Within RPBE, In2Ga3YN6 [P3m1] is found to have a hole mass (harmonic mean over directions) of 0.428 m_e.